Q: What does PET-OMAD-S (machine-learned potential) give for a neutral vacancy on the calcium sublattice in Ca2Pd3Si [No. 166] (24-atom cell, from the pure elements)?
A: The formation enthalpy is 1.67 eV.

Q: What does LDA give for a neutral Au vacancy (site 2 of 3) in Pd6Au5Al [Immm] (24-atom cell, from the pure elements) (remark: doubtful: it includes the strain energy of another functional's geometry)?
A: The formation enthalpy is 2.01 eV.

Q: What does HSE06 give for a neutral Ta-on-Ir antisite in TaIrCu4 [F-43m] (24-atom cell, from the pure elements) (remark: doubtful: it includes the strain energy of another functional's geometry)?
A: The formation enthalpy is 2.61 eV.

Q: What does PET-OMat-S+D3(BJ) (machine-learned potential) give for a neutral vacancy on the antimony sublattice (site 1 of 3) in SbS [No. 164] (36-atom cell, Sb-rich)?
A: The formation enthalpy is 0.90 eV.

Task: estimate the BEEF-vdW result for a neutral palladium-on-lanthanum antisite (12-fold site) in La2Pd5Si2 [No. 123] (36-atom cell, from the pure elements) (remark: doubtful: it includes the strain energy of another functional's geometry).
Answer: formation enthalpy 2.28 eV

Q: What does r²SCAN+rVV10 give for the neutral oxygen interstitial in ordered In0.2Ga0.4Al0.4N [No. 44] (30-atom cell, from the pure elements)?
A: The formation enthalpy is 1.15 eV.

Q: What does PBEsol give for a neutral native iodine interstitial in AgHg2I5 [No. 1] (32-atom cell, from the pure elements)?
A: The formation enthalpy is 0.23 eV.

Q: What does r²SCAN+SOC give for a neutral vacancy on the antimony sublattice (4-fold site) in La2Pd4AgSb3 [No. 115] (30-atom cell, from the pure elements) (remark: doubtful: it includes the strain energy of another functional's geometry)?
A: The formation enthalpy is 2.91 eV.